First-principles data

Calculations on CH3CH(CH3)OH* → CH3CH(CH2)OH* + H* on Cp-precovered Ir(111) (1.9 Cp/nm²) (slab area 1.61 × 10⁻¹⁴ cm² per cell) with rev-vdW-DF2 (remark: this method missed its lab check on clean surfaces' barriers; the layer has a lower arrangement that the search missed) yield an activation barrier from the adsorbed reactant of 0.79 eV and an energy of the transition state relative to the gas-phase reactant of 0.11 eV. With optB88-vdW//rev-vdW-DF2, we obtain for the reaction Rh(hfac)(CO)2* → Rh(CO)2* + hfac* on Rh(211) precovered with 10.1 H per nm² (1.78 nm² cell, hfac: hexafluoroacetylacetonate) (remark: the same calculation in rev-vdW-DF2 missed its lab check on clean surfaces' barriers; the barrier may be far too high, as the path may not begin at the reactant's lowest pose; DFT didn't follow the whole path) an activation barrier from the adsorbed reactant of 1.04 eV and an energy of the transition state relative to the gas-phase reactant of -1.73 eV. With r²SCAN+rVV10//rev-vdW-DF2, we obtain for Ru(CH2CHCHCH2)(CO)3(ads) → Ru(CH2CHCHCH2)(CO)2(ads) + CO(ads) on H-covered Ru(0001), initial H coverage 10.1 atoms nm⁻² (slab area 1.59 × 10⁻¹⁴ cm² per cell) (remark: the same calculation in rev-vdW-DF2 missed its lab check on clean surfaces' barriers; a ligand is bound by another atom than usual; the search may have missed a lower arrangement of the layer) an activation barrier from the adsorbed reactant of 0.45 eV.